The etch step (*Ge)(*GeH)GeF2 → the surface without it + GeF2(g) (GeF2 leaving; once the site has reacted with 1 HF) on (110)-oriented germanium in which every top surface atom carries one H atom (1.36 nm² cell) was studied in r²SCAN+rVV10, where its Ge-Ge distance at the transition state (a bond that the reaction breaks, shorter of two) equals 2.83 Å and its Ge-Ge distance at the transition state (a bond that the reaction breaks, longer of two) equals 2.90 Å.